DFT results

Task: estimate the HSE06 result for TiRhSb (space group F-43m) (on the lattice of TiRhBi).
Answer: calculated band gap 1.40 eV

Q: What does GGA-PBEsol give for GaTaO4 (space group Cmmm) (+3% uniaxial strain along [010])?
A: The energy relative to the unstrained cell is 5.928 meV/atom and the uniaxial stress, positive in tension is 5.790 GPa.

Task: estimate the r²SCAN result for rhombohedral AgBa2Si (space group R3m).
Answer: volume 41.4 Å³ per atom

Q: What does rev-vdW-DF2 give for tetragonal SnC (space group P42/mnm) (uniaxial strain ε = +1% along [001])?
A: The calculated band gap is 0.81 eV.